Simulation summary

KPaSe<sub>2</sub>S in P4/mmm by r2SCAN+rVV10 => nearest-neighbour Pa–S distance 2.60 angstrom, nearest-neighbour Pa–Se distance 2.74 angstrom, nearest-neighbour K–Se distance 3.77 angstrom